Computed values

1. CuCoAs (P4/nmm), neutral missing As atom, 24-atom cell: DFT-PBEsol density of states within about 0.4 eV of the Fermi level 0.547 states/eV per atom, net spin moment of the cell 0.000 μB, largest spin moment on one atom 0.000 μB
2. FePd2Ni5 (C2/m): DFT-PBEsol density of states within about 0.4 eV of the Fermi level 1.216 states/eV per atom, spin polarisation near the Fermi level -46.04 %, largest spin moment on one atom 2.707 μB
3. MgYCu (Pbcm), substitutional Al on the Mg site, 1 in 8: r2SCAN+SOC density of states within about 0.4 eV of the Fermi level 0.631 states/eV per atom
4. Sr2Au3Zn4Sn (P-4m2), neutral missing Zn atom (site 2 of 3), 30-atom cell: DFT-PBEsol density of states within about 0.4 eV of the Fermi level 0.418 states/eV per atom
5. Co3Pd (P4/mmm), neutral O interstitial, 32-atom cell: r2SCAN+rVV10 density of states within about 0.4 eV of the Fermi level 0.773 states/eV per atom, spin polarisation near the Fermi level -64.18 %, net spin moment of the cell 48.32 μB, largest spin moment on one atom 2.073 μB
6. Y8C3NSe4 (R-3m), substitutional Zr on the Y site (next to 2 C and 1 N), 3.12% Zr: r2SCAN+SOC density of states within about 0.4 eV of the Fermi level 0.194 states/eV per atom
7. Zr2TaTe6 (C2/m): r2SCAN+D3(BJ) density of states within about 0.4 eV of the Fermi level 0.441 states/eV per atom
8. TiWNi2Si2 (P21/m), substitutional Cu on the Ni site (site 2 of 2), 1 in 8: DFT-PBEsol density of states within about 0.4 eV of the Fermi level 0.593 states/eV per atom
9. AuAl (I4/mcm): DFT-r2SCAN density of states within about 0.4 eV of the Fermi level 0.259 states/eV per atom
10. Ti5TaRu6 (Immm): HISS density of states within about 0.4 eV of the Fermi level 0.176 states/eV per atom
11. Si2CGe (Pmm2), substitutional Sn on the Si site (site 6 of 6), 1 in 24: DFT-r2SCAN density of states within about 0.4 eV of the Fermi level 0.098 states/eV per atom
12. SrCu7O12 (Im-3), neutral missing O atom, 40-atom cell: r2SCAN+D3(BJ) density of states within about 0.4 eV of the Fermi level 0.422 states/eV per atom
13. Ti3NbGe8 (C222), neutral Ge-on-Ti antisite defect (site 1 of 2), 24-atom cell: r2SCAN+SOC density of states within about 0.4 eV of the Fermi level 0.363 states/eV per atom
14. Zr3Pt4 (R-3), substitutional Pd on the Pt site (site 1 of 3), 1 in 16: DFT-HSE06 density of states within about 0.4 eV of the Fermi level 0.434 states/eV per atom
15. A15 W3Si (Pm-3n), Zn substituting for Si, 1 in 8: r2SCAN+D3(BJ) density of states within about 0.4 eV of the Fermi level 0.401 states/eV per atom
16. L12 TiPt3 (Pm-3m), substitutional Sc on the Pt site, 3.7% Sc: DFT-r2SCAN density of states within about 0.4 eV of the Fermi level 0.684 states/eV per atom